At the HSEsol level, ZrV₂O₆ [Cm] shows a calculated band gap of 2.23 eV.
At the DFT-HSE06 level, CdAl₄As₄Se [R3m] shows a volume of 23.9 Å³ per atom.
According to r2SCAN+rVV10, Mg2Ni2Sn [P-3m1] has a density of 5.62 g/cm³, an energy above competing phases of 65 meV/atom, a cohesive energy of 3.56 eV/atom and a states at Fermi level of 0.48 per eV per atom.
At the DFT-r2SCAN level, SrYCu₁₀ [Pmmm] shows a net moment of 0.00 μB per atom.
According to DFT-r2SCAN, LiRa₃Zr₅Ta₃O₂₁ [Cmc2₁] has a volume of 14.3 Å³ per atom.
At the r2SCAN+U level, Mg₂CrO₄ [Fd-3m] shows a bulk modulus of 172 GPa.
According to r2SCAN+rVV10, a (010)-oriented surface of wolframite-type magnesium tungsten oxide [P2/c] has an ionization potential of 7.31 eV.
According to r2SCAN+U, Sc₂TiO₅ [Cmc2₁] has a net moment of 0.00 μB per atom.
According to DFT-r2SCAN, ordered Hf₀.₂₅Zr₀.₇₅O₂ [I-42m] has a shear modulus of 67 GPa and a Young's modulus of 180 GPa.
At the DFT-r2SCAN level, a (11-20)-oriented surface of Ba₃MoN₃ [P6₃/m] shows a surface energy of 0.64 J/m².
At the Boltzmann equation in r2SCAN level, Sc(TeO3)F [Pnna] shows a share of the lattice thermal conductivity that is tunnelling between modes at 300 K by the Boltzmann equation in r2SCAN of 26.85 %, a ratio of the best direction's lattice thermal conductivity to the worst's at 300 K by the Boltzmann equation in r2SCAN of 1.49, a lattice thermal conductivity in its worst direction at 300 K by the Boltzmann equation in r2SCAN of 1.94 W/(m K), a mean width of the phonons, as a share of their frequency, at 300 K by the Boltzmann equation in r2SCAN of 2.84 % and a mean lattice thermal conductivity in r2SCAN at 300 K of 2.45 W/(m K).
At the DFT-r2SCAN level, AgZn₂InTe₄ [I-42m] shows an energy of formation of -0.46 eV per atom.